Calculated properties

* niobium disilicide (No. 180), neutral Si-site vacancy: optB86b-vdW on r2SCAN geometries (remark: not checked against measurements) defect formation energy with the Si chemical potential set to bulk Si 2.43 eV
* an O vacancy near the interface of amorphous Al2O3 on monolayer WSe2, 4.9 Å into the amorphous Al2O3 from interface 2, at a site bonded to 3 Al, Fermi level at the VBM of monolayer WSe2, against O2 molecules: HSE06+D3(BJ) (remark: one site in one model; not checked against measurements) E^f (q = +1) 5.28 eV, E^f (q = 0) 5.87 eV